Computed values

Rb2PmDySe4 [P2/m] / r²SCAN+rVV10 / electron effective mass along the b axis 0.47 m_e / conduction-band effective mass along a 0.51 m_e / me* (⊥ ab) 0.73 m_e
C10H16O4 [P21] / r²SCAN+rVV10 / electron effective mass at 4° from [10−1] 2.8 m_e / electron effective mass at 11° from [101] 7.7 m_e
Gd3(BO3)S3 [P-1] / r2SCAN meta-GGA / electron effective mass at 8° from [1−10] 0.51 m_e / electron effective mass at 27° from [110] 0.53 m_e / me* (⊥ ab) 40 m_e
ordered CsTe0.5S1.5 [P21/c] / r²SCAN+rVV10 / electron effective mass along the b axis 1.9 m_e / CB effective mass me* at 19° from the a* direction 3.3 m_e / me* at 19° from c 9.0 m_e
NASICON CuTi2(PO4)3 / r2SCAN meta-GGA / electron effective mass in the ab plane 12 m_e / electron effective mass me* along the c direction 2.6 m_e
KCdP3O9 [P-6c2] / r2SCAN meta-GGA / electron effective mass in the ab plane 0.55 m_e / electron effective mass me* along the c direction 0.51 m_e
BaSc4Si5O17 [P21/m] / r2SCAN meta-GGA / effective mass of electrons at an angle of 6° to the crystallographic a axis 2.7 m_e / electron effective mass me* at 6° from the (001) normal 5.3 m_e
RbGdSe2 [R-3m] / r²SCAN+rVV10 / electron effective mass in the ab plane 0.59 m_e / electron effective mass me* along the c direction 0.79 m_e
PrAgOSe [P4/nmm] / r2SCAN meta-GGA / electron effective mass in the ab plane 0.28 m_e / electron effective mass me* along the c direction 0.35 m_e
Sr12Zn2Co6O25 [C2/m] / r²SCAN+U / electron effective mass along the b axis 1.8 m_e / conduction-band effective mass along a 1.8 m_e
LiPdInF6 [P42nm] / r2SCAN meta-GGA / electron effective mass me* along the c direction 49 m_e
La2ONCl [C2/m] / r2SCAN meta-GGA / me* at 3° from c 0.89 m_e / electron effective mass along the b axis 1.8 m_e / CB effective mass me* at 3° from the a* direction 5.1 m_e